Simulation summary

HSE06 ΔSCF on r2SCAN+rVV10 geometries gives a C atom (in C4H12GaN2; bonded to 3 H and N; one of 4 alike) of the adsorbed product of the step O-H* + Ga(NMe2)3 → O-Ga(NMe2)2* + HNMe2 on hydroxylated m-HfO2(-111) with terminal and bridging OH coverages of 2.3 and 2.3 nm⁻² (coverage = 0.76/nm2) (remark: not checked against measurements; the product may have lower forms) a core-level C 1s binding-energy shift (relative to C bonded to 3 H and N in gaseous Ga(NMe2)3) of -0.52 eV.